Simulation summary

Al2Y (Fd-3m), Y on Al's site paired with one Al vacancy; PBEsol (remark: the same calculation in r2SCAN missed its lab check on diffusion in compounds); migration barrier: 1.39 eV; activation energy of diffusion, formation plus migration (stoichiometric crystal at 300 °C): 4.24 eV